Computed values

With r2SCAN on HSE06 geometries, we obtain for W$_\text{Al}$ in AlN (charge -1, spin 2, about Cs symmetry, nucleus: Al with 4 N at 1.85 to 1.91 Å, 2.92 Å from the atom with the most spin, mean of 2 alike) (remark: sensitive to the k-mesh; the isotropic part lacks core polarization) a ²⁷Al isotropic hyperfine coupling constant of 4.93 MHz and a b(²⁷Al) = (A$_{∥}$ − A$_{iso}$)/2 of 1.10 MHz.

Calculations on Hf$_\text{Al}$–La$_\text{Al}$ in α-Al$_{2}$O$_{3}$ (charge +2, spin 1/2, about C1 symmetry, nucleus: Al with 6 O at 1.77 to 2.23 Å, 2.23 Å from the atom with the most spin) with HSE (remark: the isotropic part lacks core polarization) yield a ²⁷Al isotropic hyperfine coupling constant of -19.9 MHz and a b(²⁷Al) = (A$_{∥}$ − A$_{iso}$)/2 of 0.35 MHz.

Calculations on Al$_\text{Hf}$–Al$_\text{Zr}$ in ordered Hf$_{0.5}$Zr$_{0.5}$O$_{2}$ (Pc) (polar orthorhombic phase, Hf and Zr in alternate (001) planes, charge -1, spin 1/2, about C1 symmetry, nucleus: Al with 6 O at 1.90 to 2.16 Å, part of the defect, 4.28 Å from the atom with the most spin) with DD-PBE0 on HSE06 geometries (remark: this charge is never the stable one; the isotropic part lacks core polarization) yield a ²⁷Al isotropic hyperfine coupling constant of -0.12 MHz and a b(²⁷Al) = (A$_{∥}$ − A$_{iso}$)/2 of 0.22 MHz.

Calculations on Al$_\text{Si}$–Al$_\text{Si}$ in sinoite (Si$_{2}$N$_{2}$O) (charge +1, spin 3/2, about C1 symmetry, nucleus: Al with 1 O at 1.68 Å and 3 N at 1.80 to 1.90 Å, part of the defect, 1.86 Å from the atom with the most spin) with PBEsol on HSE06 geometries (remark: not a gapped ground state in this method; the isotropic part lacks core polarization) yield a ²⁷Al isotropic hyperfine coupling constant of -10.8 MHz and a b(²⁷Al) = (A$_{∥}$ − A$_{iso}$)/2 of 0.22 MHz.

With r2SCAN on HSE06 geometries, we obtain for Al$_\text{Zr}$–F$_\text{i}$ in monoclinic ZrO$_{2}$ (P2$_{1}$/c) (charge -1, spin 1/2, about C1 symmetry, nucleus: Al with 5 O at 1.83 to 2.14 Å, part of the defect, 3.62 Å from the atom with the most spin) (remark: this charge is never the stable one; the isotropic part lacks core polarization) a ²⁷Al isotropic hyperfine coupling constant of -0.24 MHz and a b(²⁷Al) = (A$_{∥}$ − A$_{iso}$)/2 of 0.30 MHz.